First-principles data

| compound | space group | functional | remark | result |
|---|---|---|---|---|
| BaAsSi | P-6m2, hexagonal | PET-OMat-S (machine-learned potential) | - | shear modulus (Hill average) 14.41 GPa; Young's modulus (Hill average) 38.75 GPa; elastic constant C11 55.66 GPa; elastic constant C12 45.10 GPa; elastic constant C13 26.00 GPa; elastic constant C33 69.30 GPa |
| rutile SnO2 | P42/mnm | hybrid DFT (HSE06) | - | lowest optical phonon at the zone centre (negative if imaginary) 129.2 cm⁻¹ |
| CuNb5 | Cmmm, orthorhombic | PET-OMat-S (machine-learned potential) | without LO-TO splitting | highest zone-center phonon frequency 224 cm⁻¹ |
| PoGa2Se4 | I4/m, tetragonal | r2SCAN+D3(BJ) | - | lowest optical phonon at the zone centre (negative if imaginary) 81.06 cm⁻¹; mean electronic relative permittivity 8.614; long-wavelength refractive index (mean over directions) 2.935; birefringence (extraordinary less ordinary index) -0.406 |